DFT results

Task: estimate the a learned potential, harmonic, on a structure that the potential relaxed and DFT didn't result for Li₃Sr₃Cd intermetallic in Imm2.
Answer: lowest Γ-point optical phonon frequency from a machine-learned potential (negative if imaginary) 48 cm^-1, ω_max(Γ) (MLIP, no LO-TO splitting) 305 cm^-1, minimum phonon frequency over cell-doubling q-points with a machine-learned interatomic potential (negative values denote imaginary frequencies) -31 cm^-1, frequency of the most unstable phonon mode with a machine-learned interatomic potential (negative, or 0 if all modes are stable) -31 cm^-1 and highest phonon wavenumber calculated with a machine-learning force field 313 cm^-1

Task: estimate the a learned potential, harmonic, on a structure that the potential relaxed and DFT didn't result for the scandium hafnium nitride Sc₅Hf₃N₈ in R3̄m.
Answer: lowest Γ-point optical phonon frequency from a machine-learned potential (negative if imaginary) 137 cm^-1, ω_max(Γ) (MLIP, no LO-TO splitting) 619 cm^-1, minimum phonon frequency over cell-doubling q-points with a machine-learned interatomic potential (negative values denote imaginary frequencies) 102 cm^-1, frequency of the most unstable phonon mode with a machine-learned interatomic potential (negative, or 0 if all modes are stable) 0 cm^-1, highest phonon wavenumber calculated with a machine-learning force field 619 cm^-1 and mean phonon frequency ⟨ω⟩ (MLIP) 376 cm^-1

Task: estimate the a learned potential, harmonic, on a structure that the potential relaxed and DFT didn't result for the lanthanum silver zinc arsenide LaAgZnAs₂ in P3m1.
Answer: lowest Γ-point optical phonon frequency from a machine-learned potential (negative if imaginary) 62 cm^-1, ω_max(Γ) (MLIP, no LO-TO splitting) 195 cm^-1, minimum phonon frequency over cell-doubling q-points with a machine-learned interatomic potential (negative values denote imaginary frequencies) 10 cm^-1, frequency of the most unstable phonon mode with a machine-learned interatomic potential (negative, or 0 if all modes are stable) 0 cm^-1, highest phonon wavenumber calculated with a machine-learning force field 219 cm^-1 and mean phonon frequency ⟨ω⟩ (MLIP) 129 cm^-1

Task: estimate the a learned potential, harmonic, on a structure that the potential relaxed and DFT didn't result for the silver manganese oxide Ag₄Mn₃O₈ in R32.
Answer: lowest Γ-point optical phonon frequency from a machine-learned potential (negative if imaginary) -16 cm^-1, ω_max(Γ) (MLIP, no LO-TO splitting) 651 cm^-1, minimum phonon frequency over cell-doubling q-points with a machine-learned interatomic potential (negative values denote imaginary frequencies) -16 cm^-1, frequency of the most unstable phonon mode with a machine-learned interatomic potential (negative, or 0 if all modes are stable) -16 cm^-1 and highest phonon wavenumber calculated with a machine-learning force field 665 cm^-1

Q: What does a learned potential, harmonic, on a structure that the potential relaxed and DFT didn't give for the lanthanum magnesium nickel germanide LaMgNi₂Ge₂ in P3̄m1?
A: The lowest Γ-point optical phonon frequency from a machine-learned potential (negative if imaginary) is 85 cm^-1, the ω_max(Γ) (MLIP, no LO-TO splitting) is 306 cm^-1, the minimum phonon frequency over cell-doubling q-points with a machine-learned interatomic potential (negative values denote imaginary frequencies) is 59 cm^-1, the frequency of the most unstable phonon mode with a machine-learned interatomic potential (negative, or 0 if all modes are stable) is 0 cm^-1, the highest phonon wavenumber calculated with a machine-learning force field is 315 cm^-1 and the mean phonon frequency ⟨ω⟩ (MLIP) is 166 cm^-1.

Q: What does a learned potential, harmonic, on a structure that the potential relaxed and DFT didn't give for the calcium vanadium oxide Ca₅V₃O₁₃ in P6₃/m?
A: The lowest Γ-point optical phonon frequency from a machine-learned potential (negative if imaginary) is -21 cm^-1, the ω_max(Γ) (MLIP, no LO-TO splitting) is 943 cm^-1, the minimum phonon frequency over cell-doubling q-points with a machine-learned interatomic potential (negative values denote imaginary frequencies) is 25 cm^-1, the frequency of the most unstable phonon mode with a machine-learned interatomic potential (negative, or 0 if all modes are stable) is -21 cm^-1 and the highest phonon wavenumber calculated with a machine-learning force field is 943 cm^-1.

Task: estimate the a learned potential, harmonic, on a structure that the potential relaxed and DFT didn't result for CaY2Pd3Al3 in Amm2 (element: Al).
Answer: lowest Γ-point optical phonon frequency from a machine-learned potential (negative if imaginary) 87 cm^-1, ω_max(Γ) (MLIP, no LO-TO splitting) 276 cm^-1, minimum phonon frequency over cell-doubling q-points with a machine-learned interatomic potential (negative values denote imaginary frequencies) 53 cm^-1, frequency of the most unstable phonon mode with a machine-learned interatomic potential (negative, or 0 if all modes are stable) 0 cm^-1, highest phonon wavenumber calculated with a machine-learning force field 281 cm^-1 and mean phonon frequency ⟨ω⟩ (MLIP) 158 cm^-1

Task: estimate the a learned potential, harmonic, on a structure that the potential relaxed and DFT didn't result for Al4 As1 P3 in P4̄3m.
Answer: lowest Γ-point optical phonon frequency from a machine-learned potential (negative if imaginary) 127 cm^-1, ω_max(Γ) (MLIP, no LO-TO splitting) 437 cm^-1, minimum phonon frequency over cell-doubling q-points with a machine-learned interatomic potential (negative values denote imaginary frequencies) 88 cm^-1, frequency of the most unstable phonon mode with a machine-learned interatomic potential (negative, or 0 if all modes are stable) 0 cm^-1, highest phonon wavenumber calculated with a machine-learning force field 498 cm^-1 and mean phonon frequency ⟨ω⟩ (MLIP) 295 cm^-1